With HISS+SOC, we obtain for the (11-20) surface of NiAuSnSb in P3m1 (4.1 Å film) (remark: doubtful) a work function φ of 4.55 eV. Calculations on a (001) slab of BaAsF in Cmcm (8.7 Å slab) with HSE06 hybrid DFT yield a calculated VBM–CBM gap of 0.00 eV. With SevenNet-0 (machine-learned potential), we obtain for a neutral vacant platinum site in Y$_2$PtGa$_8$ in P4/mmm (supercell size: 44 atoms, reference: pure elements) an E$_f$ of 2.20 eV. Calculations on the (11-20) surface of Ba2PtGa in R3m (6.7 Å film) with DFT (PBEsol) yield a density of states N(E) averaged over approximately E$_F$ ± 0.2 eV of 1.135 states/eV per atom. With r2SCAN meta-GGA, we obtain for MgHfN2 in Fdd2 a strong optical absorption onset E$_{onset}$ at 10 μm⁻¹ of 4.010 eV, a spectral reflectance at 589 nm of 17.58 %, a n(589 nm) of 2.444, an extinction coefficient κ (λ = 589 nm) of 0.000, a n(193 nm) of 2.838 and an extinction coefficient κ (λ = 193 nm) of 1.570. With DFT (PBEsol), we obtain for selenium on the tellurium site (5-fold site) in CsRbTe$_3$ in Cc (sublattice concentration 1/18) a length of lattice vector a of 8.351 angstrom, a b-axis lattice constant of 11.80 angstrom, a cell parameter along the c axis of 8.241 angstrom, a ⟨d⟩ from the doped site to its 2 NNs of 2.634 angstrom and a change in cell volume per atom of -0.471 %. With MACE-MPA-0 (machine-learned potential), we obtain for a neutral vacant phosphorus site (site 4 of 8) in Ta$_3$Nb$_5$P$_8$ in Cm (supercell size: 32 atoms, reference: pure elements) an E$_f$ of 3.32 eV. Calculations on a (110) slab of Ti$_6$C$_5$ in C2/m (13.1 Å slab) with HSE06 hybrid DFT yield a calculated VBM–CBM gap of 0.00 eV. Calculations on the (010) surface of TlHfS2F in P21/m (5.5 Å film) with r2SCAN meta-GGA yield a surface formation energy of 0.63 J/m². With r2SCAN meta-GGA, we obtain for tin on the vanadium site in CV$_2$ in P$\bar{3}$m1 (5.56% Sn substitution) (remark: doubtful: the average over energy may be far from the value at the Fermi level itself, and can even change the other way) a density of states N(E) averaged over approximately E$_F$ ± 0.4 eV of 0.521 states/eV per atom. Calculations on boron on the carbon site in LiCoC$_4$O$_4$ in P$\bar{4}$3m (12.5% B substitution) with r2SCAN meta-GGA yield a length of lattice vector a of 5.549 angstrom, an average nearest-neighbor distance at the doped site of 1.231 angstrom and a change in cell volume per atom of -0.895 %. With SOGGA, we obtain for Ba$_8$LaYO$_{10}$ in P4 a density of states N(E) averaged over approximately E$_F$ ± 0.4 eV of 0.218 states/eV per atom. Calculations on Sc4Ir2In in R-3m with r2SCAN meta-GGA yield a length of lattice vector a of 4.668 angstrom and a cell parameter along the c axis of 22.19 angstrom. With r2SCAN meta-GGA, we obtain for Ba8Au5Ag in I-4 a density of states N(E) averaged over approximately E$_F$ ± 0.4 eV of 0.792 states/eV per atom. With vdW-DF3-opt1, we obtain for a neutral vacant selenium site in TaMoS$_3$Se in R3m (simulation box of 24 atoms) (remark: doubtful: the cells may differ in a second way, such as a distortion that only some of them made, so their differences needn't come from the stated change) a density of states N(E) averaged over approximately E$_F$ ± 0.4 eV of 0.472 states/eV per atom. With r²SCAN+rVV10, we obtain for BaV$_2$CoO$_8$ in P$\bar{3}$ a V/N of 14.1 Å^3/atom.